Computed values

With DFT-LDA, we obtain for ScTiAg (P4/nmm) an electronic density of states near the Fermi level (within about 0.2 eV) of 1.047 states/eV per atom.
With HSE06+D3, we obtain for SiBr3 (R-3) a calculated bandgap energy of 5.33 eV.
Calculations on FeC2N2SeS (Cm) with PBEsol+SOC (remark: not the ground state) yield a net magnetization of 0.57 μB per atom.
Calculations on Pb3CdSSe3 (Imm2) with DFT-LDA yield a hole effective mass mh* harmonically averaged over directions of 0.221 m₀.
Calculations on RbB2NbO6 (R-3) (on the lattice of KB2NbO6) with DD-r²SCANH yield a calculated smallest direct gap of 5.602 eV.
With GGA-PBEsol, we obtain for ZrVBi (I4/mmm) (on the lattice of ZrVSb) (remark: without LO-TO splitting) a highest optical phonon frequency at Γ of 298 cm-1.
Calculations on RaCaSe2 (R-3m) with AK13 yield a mean clamped-ion dielectric constant of 4.386, a static refractive index n(0) averaged over directions of 2.094 and an optical anisotropy Δn (ne − no) of 0.025.
With SCAN, we obtain for Ti2W (P-3m1) (remark: doubtful: it includes the strain energy of another functional's geometry) a formation energy from the elements of -0.02 eV/atom.